formula & space group & system & functional & volume [Å³/atom] \\
\hline
ordered In0.5Al0.5P & #115 & -1% uniaxial strain along [110] & MS2 & 23 \\